{"compound": "monoclinic lanthanum bismuth oxide LaBiO4", "space_group": "C2/c", "system": "(11-1) surface, outermost layer O, subsurface Bi, from the bulk band edges", "method": "r2SCAN meta-GGA", "CBM depth below vacuum [eV]": 5.86}
{"compound": "orthorhombic InBa2SbSe5", "space_group": "Cmc21", "system": "(100) surface, outermost layer InBa2SbSe5, subsurface InBa2SbSe5, from the bulk band edges", "method": "HSE06 hybrid DFT", "CBM depth below vacuum [eV]": 3.28}